Computed values

When MgHgTe2 (space group Fdd2) is calculated with TASK, the calculated band gap is 1.86 eV.

When Sn3Ag4Ba2P (space group P-4m2) is calculated with LAK, the density of states within about 0.2 eV of the Fermi level is 0.401 states/eV per atom.

When Ba4SSe3 (space group Cmmm) is calculated with hybrid DFT (HSE06) (remark: doubtful), the electron effective mass is 0.41 electron masses.

When K2RbCs3As2 (space group P3m1) is calculated with DFT (r2SCAN), the volume is 43.6 Å³ per atom.

We ran DFT (PBEsol) on NiPtRhOs (space group Pmmm) (+2.4% (010) biaxial strain) and found that its volume is 13.6 Å³ per atom.

We ran MACE-MPA-0 (machine-learned potential) on BaPdRhGe2 (space group F222) (F222 order) and found that its formation energy is -0.70 eV per atom.

When In2La2O4I3Br (space group I4mm) is calculated with OFR2, the hole mass (harmonic mean over directions) is 1.248 m_e.

When BiCu2YO2Se2 (space group Cmm2) (at a pressure of 5 GPa) is calculated with DFT (PBEsol), the calculated smallest direct gap is 1.403 eV.

We ran HSE06+D3(BJ) on Nb2Re2S5Te3 (space group P3m1) (remark: doubtful: it includes the strain energy of another functional's geometry) and found that its formation energy is -0.62 eV per atom.

We ran PBEsol+SOC on zinc cyanamide (ZnCN2) (space group P6_3/mmc) and found that its electron effective mass is 0.46 electron masses.

We ran SevenNet-l3i5 (machine-learned potential) on Ti3Ag3Pd2 (space group R-3m) (remark: without LO-TO splitting) and found that its highest zone-center phonon is 211 cm⁻¹.

We ran DFT (r2SCAN) on wurtzite-stannite Cu2ZnGeS4 (space group Pmn21) (+1.6% uniaxial strain along [010]) and found that its longest distance from Cu to its first shell of neighbours is 2.311 Å and its mean transverse strain is -0.461 %.

We ran DFT (PBEsol) on SnPb4STe4 (space group I4/mmm) (-2.4% [001] uniaxial strain, lateral dimensions fixed) (remark: doubtful: the gap is so narrow that the bands may be crossed or inverted) and found that its calculated band gap is 0.13 eV.

When Ni2RhSc3Ge3 (space group Amm2) is calculated with SevenNet-l3i5 (machine-learned potential), the lowest optical phonon at the zone centre (negative if imaginary) is 75.73 cm⁻¹.

When W4Mo3 (space group R-3m) is calculated with PBEsol+DMFT, the largest lasting moment of a d shell in the paramagnet is 0.056 μB, the largest instantaneous moment of a d shell is 1.728 μB and the mass enhancement of the quasiparticles is 1.041.

We ran SevenNet-l3i5 (machine-learned potential) on Ba2KCsSb2 (space group P-6m2) and found that its volume is 41.2 Å³ per atom.

We ran rVV10 on krypton (Kr) (space group Im-3m) (remark: doubtful: two programs disagree under rVV10) and found that its volume is 42.7 Å³ per atom.

We ran DFT (LDA) on Al4In2AsPSb4 (space group Cm) (+3.38% shear deformation between [001] and [010]) and found that its calculated band gap is 0.00 eV.

When AlKSe2 (space group I4/mcm) (+1.2% (001) biaxial strain) is calculated with B3LYP, the onset of strong absorption (10 per μm) is 5.091 eV, the reflectance at 589 nm is 13.53 %, the refractive index at 589 nm is 2.163, the extinction coefficient at 589 nm is 0.000, the refractive index at 193 nm is 3.157 and the extinction coefficient at 193 nm is 1.637.

When C9H7As3 (space group P-1) is calculated with DFT (LDA) (remark: doubtful), the electron effective mass is 1.35 electron masses.

When HfTi2Ga4 (space group Immm) is calculated with SevenNet-0 (machine-learned potential) (remark: doubtful: it relaxed to a cell whose proportions differ from the given one's by over 8%), the volume is 17.1 Å³ per atom.

We ran DFT (LDA) on SrMg2Pd (space group Cmcm) (remark: doubtful: it includes the strain energy of another functional's geometry) and found that its formation energy is -0.45 eV per atom.

When GaAuGeSe4 (space group I-4) is calculated with DFT (PBEsol), the lowest optical phonon at the zone centre (negative if imaginary) is 39.57 cm⁻¹.

We ran DFT (PBEsol) on Al3Cu6Eu2Ba (space group C2/m) (+3.6% (010) biaxial strain) and found that its density of states within about 0.4 eV of the Fermi level is 1.460 states/eV per atom, its spin polarisation near the Fermi level is 64.83 %, its largest spin moment on one atom is 6.795 μB and its mean in-plane stress, positive in tension is 3.543 GPa.